1. U3ZrN4 in Pm-3m: r2SCAN energy given off on taking up solid Fe 0.00 eV per atom, mass that the first step takes up as Fe 0.0 %